crystal & space group & theory & remark & result \\
\hline
orthorhombic Zr3BiN & Cmcm, no. 63 & HSE06 hybrid DFT & - & theoretical bandgap 0.00 eV \\
trigonal Li3Cu4Si2 & P-3m1, no. 164 & r2SCAN meta-GGA & - & bulk modulus B0 94 GPa \\
TmV3O9 & C2/c & HSE06 hybrid DFT & 4f levels left out & theoretical smallest direct band-gap energy Eg,dir 4.29 eV \\
trigonal disilicon tritelluride & P-31m, no. 162 & r2SCAN+rVV10 & - & magnetic moment per atom 0.00 μB/atom \\